{"formula": "YZr₂O₅Cl", "sg": "P3̄m1, #164", "xc": "r2SCAN+rVV10", "total magnetic moment per atom [μB per atom]": 0.00}